monoclinic Ge2Se3S (40-1) (Cm), Se termination above Se, from the bulk band edges; r2SCAN+rVV10; ionization potential (IP) 5.99 eV